DFT results

compound  symmetry  method  result
Sn₆Ag₆Y  Immm, #71  DFT (r2SCAN)  plasma frequency 4.57 eV; RMS Fermi velocity 7.80 ×10⁵ m/s; bulk resistivity × electron mean free path 19.4 ×10⁻¹⁶ Ω m²; minimum plasma frequency 3.79 eV; maximum plasma energy ħω_p 5.12 eV; ρ × λ (best axis) 15.6 ×10⁻¹⁶ Ω m²
RhNi₂Zr₂  P4/mbm, #127  DFT (r2SCAN)  plasma frequency 3.80 eV; RMS Fermi velocity 3.30 ×10⁵ m/s; bulk resistivity × electron mean free path 11.9 ×10⁻¹⁶ Ω m²; minimum plasma frequency 3.48 eV; maximum plasma energy ħω_p 4.38 eV; ρ × λ (best axis) 10.0 ×10⁻¹⁶ Ω m²
Fe3Ge  Pmmn  DFT (r2SCAN)  plasma frequency 5.05 eV; RMS Fermi velocity 5.14 ×10⁵ m/s; bulk resistivity × electron mean free path 12.2 ×10⁻¹⁶ Ω m²; minimum plasma frequency 4.58 eV; maximum plasma energy ħω_p 5.68 eV; ρ × λ (best axis) 10.4 ×10⁻¹⁶ Ω m²
Al₂VTi₂  Amm2, #38  DFT (r2SCAN)  plasma frequency 2.91 eV; RMS Fermi velocity 3.11 ×10⁵ m/s; bulk resistivity × electron mean free path 18.9 ×10⁻¹⁶ Ω m²; minimum plasma frequency 1.99 eV; maximum plasma energy ħω_p 3.52 eV; ρ × λ (best axis) 12.9 ×10⁻¹⁶ Ω m²
Rh₃Nb₂Mg  P4/mmm, #123  DFT (r2SCAN)  plasma frequency 5.57 eV; RMS Fermi velocity 4.74 ×10⁵ m/s; bulk resistivity × electron mean free path 8.32 ×10⁻¹⁶ Ω m²; minimum plasma frequency 4.95 eV; maximum plasma energy ħω_p 5.86 eV; ρ × λ (best axis) 7.37 ×10⁻¹⁶ Ω m²
Li₄YbB₂O₆  Pnnm, #58  DFT (r2SCAN)  plasma frequency 0.66 eV; RMS Fermi velocity 1.34 ×10⁵ m/s; bulk resistivity × electron mean free path 326 ×10⁻¹⁶ Ω m²; minimum plasma frequency 0.59 eV; maximum plasma energy ħω_p 0.78 eV; ρ × λ (best axis) 246 ×10⁻¹⁶ Ω m²
Bi₂La₄PTe  P2/m, #10  r2SCAN+rVV10  plasma frequency 3.00 eV; RMS Fermi velocity 6.15 ×10⁵ m/s; bulk resistivity × electron mean free path 33.8 ×10⁻¹⁶ Ω m²; minimum plasma frequency 2.90 eV; maximum plasma energy ħω_p 3.07 eV; ρ × λ (best axis) 32.2 ×10⁻¹⁶ Ω m²
ScCoSn  P-62m  DFT (r2SCAN)  plasma frequency 1.85 eV; RMS Fermi velocity 2.49 ×10⁵ m/s; bulk resistivity × electron mean free path 39.9 ×10⁻¹⁶ Ω m²; minimum plasma frequency 1.33 eV; maximum plasma energy ħω_p 2.61 eV; ρ × λ (best axis) 22.0 ×10⁻¹⁶ Ω m²
SnSr₃N  Pm-3m, #221  r2SCAN+rVV10  plasma frequency 2.46 eV; RMS Fermi velocity 2.95 ×10⁵ m/s; bulk resistivity × electron mean free path 26.7 ×10⁻¹⁶ Ω m²; current spin polarization -14 %
Sn5Te6  R-3m  r2SCAN+rVV10  plasma frequency 2.70 eV; RMS Fermi velocity 4.85 ×10⁵ m/s; bulk resistivity × electron mean free path 34.6 ×10⁻¹⁶ Ω m²; minimum plasma frequency 2.44 eV; maximum plasma energy ħω_p 2.82 eV; ρ × λ (best axis) 31.9 ×10⁻¹⁶ Ω m²
MnIrPtGa  I-4m2  DFT (r2SCAN)  plasma frequency 3.50 eV; RMS Fermi velocity 5.73 ×10⁵ m/s; bulk resistivity × electron mean free path 24.5 ×10⁻¹⁶ Ω m²; minimum plasma frequency 3.03 eV; maximum plasma energy ħω_p 4.29 eV; ρ × λ (best axis) 17.2 ×10⁻¹⁶ Ω m²
ordered Zr₀.₅Ti₀.₅As  P6₃mc, #186  DFT (r2SCAN)  plasma frequency 2.57 eV; RMS Fermi velocity 3.40 ×10⁵ m/s; bulk resistivity × electron mean free path 27.4 ×10⁻¹⁶ Ω m²; minimum plasma frequency 2.05 eV; maximum plasma energy ħω_p 2.80 eV; ρ × λ (best axis) 24.4 ×10⁻¹⁶ Ω m²
Zn₃Ir₄Ti  I4/mmm, #139  DFT (r2SCAN)  plasma frequency 5.52 eV; RMS Fermi velocity 7.04 ×10⁵ m/s; bulk resistivity × electron mean free path 11.6 ×10⁻¹⁶ Ω m²; minimum plasma frequency 5.35 eV; maximum plasma energy ħω_p 5.60 eV; ρ × λ (best axis) 11.4 ×10⁻¹⁶ Ω m²
AuRuY₂  P4/mmm, #123  DFT (r2SCAN)  plasma frequency 5.66 eV; RMS Fermi velocity 7.26 ×10⁵ m/s; bulk resistivity × electron mean free path 11.5 ×10⁻¹⁶ Ω m²; minimum plasma frequency 5.36 eV; maximum plasma energy ħω_p 5.80 eV; ρ × λ (best axis) 10.8 ×10⁻¹⁶ Ω m²
Au₆AgMn  Amm2, #38  DFT (r2SCAN)  plasma frequency 6.21 eV; RMS Fermi velocity 8.90 ×10⁵ m/s; bulk resistivity × electron mean free path 11.9 ×10⁻¹⁶ Ω m²; minimum plasma frequency 5.46 eV; maximum plasma energy ħω_p 6.75 eV; ρ × λ (best axis) 10.6 ×10⁻¹⁶ Ω m²
CaAu2Zn9  I41/amd  DFT (r2SCAN)  plasma frequency 4.16 eV; RMS Fermi velocity 5.93 ×10⁵ m/s; bulk resistivity × electron mean free path 18.9 ×10⁻¹⁶ Ω m²; minimum plasma frequency 3.50 eV; maximum plasma energy ħω_p 4.46 eV; ρ × λ (best axis) 16.9 ×10⁻¹⁶ Ω m²
U₂PaS₆  Immm, #71  DFT (r2SCAN)  plasma frequency 0.99 eV; RMS Fermi velocity 1.71 ×10⁵ m/s; bulk resistivity × electron mean free path 85.8 ×10⁻¹⁶ Ω m²; minimum plasma frequency 0.27 eV; maximum plasma energy ħω_p 1.68 eV; ρ × λ (best axis) 30.2 ×10⁻¹⁶ Ω m²
SrYRh2  P4/mmm  DFT (r2SCAN)  plasma frequency 5.48 eV; RMS Fermi velocity 7.85 ×10⁵ m/s; bulk resistivity × electron mean free path 13.2 ×10⁻¹⁶ Ω m²; minimum plasma frequency 5.17 eV; maximum plasma energy ħω_p 5.63 eV; ρ × λ (best axis) 12.8 ×10⁻¹⁶ Ω m²
Nb₂AuS₆  C2/m, #12  r2SCAN+rVV10  plasma frequency 2.12 eV; RMS Fermi velocity 3.92 ×10⁵ m/s; bulk resistivity × electron mean free path 48.1 ×10⁻¹⁶ Ω m²; minimum plasma frequency 0.55 eV; maximum plasma energy ħω_p 3.44 eV; ρ × λ (best axis) 18.9 ×10⁻¹⁶ Ω m²
Zn₃V₄Nb₂N₃  C2/c, #15  DFT (r2SCAN)  plasma frequency 2.53 eV; RMS Fermi velocity 2.45 ×10⁵ m/s; bulk resistivity × electron mean free path 20.1 ×10⁻¹⁶ Ω m²; minimum plasma frequency 1.86 eV; maximum plasma energy ħω_p 2.85 eV; ρ × λ (best axis) 15.5 ×10⁻¹⁶ Ω m²
AgAu₂Sb  Pmc2₁, #26  DFT (r2SCAN)  plasma frequency 6.06 eV; RMS Fermi velocity 9.23 ×10⁵ m/s; bulk resistivity × electron mean free path 13.2 ×10⁻¹⁶ Ω m²; minimum plasma frequency 5.93 eV; maximum plasma energy ħω_p 6.21 eV; ρ × λ (best axis) 12.8 ×10⁻¹⁶ Ω m²
RhCoMn₆  P4/mmm, #123  DFT (r2SCAN)  plasma frequency 3.08 eV; RMS Fermi velocity 3.21 ×10⁵ m/s; bulk resistivity × electron mean free path 18.2 ×10⁻¹⁶ Ω m²; minimum plasma frequency 3.00 eV; maximum plasma energy ħω_p 3.23 eV; ρ × λ (best axis) 17.8 ×10⁻¹⁶ Ω m²
Pd5Bi2  C2/m  DFT (r2SCAN)  plasma frequency 3.76 eV; RMS Fermi velocity 5.07 ×10⁵ m/s; bulk resistivity × electron mean free path 19.2 ×10⁻¹⁶ Ω m²; minimum plasma frequency 2.95 eV; maximum plasma energy ħω_p 4.49 eV; ρ × λ (best axis) 14.5 ×10⁻¹⁶ Ω m²
Sc₂Y  Cmcm, #63  DFT (r2SCAN)  plasma frequency 2.78 eV; RMS Fermi velocity 3.05 ×10⁵ m/s; bulk resistivity × electron mean free path 20.2 ×10⁻¹⁶ Ω m²; minimum plasma frequency 2.20 eV; maximum plasma energy ħω_p 3.42 eV; ρ × λ (best axis) 13.5 ×10⁻¹⁶ Ω m²